BLYP predicts that PdPtOCl$_2$ (C2/c, #15) (remark: doubtful: it includes the strain energy of another functional's geometry) has a mixing energy relative to Pd$_2$OCl$_2$ and Pt$_2$OCl$_2$ in the I41/amd structure of -6.127 meV per atom.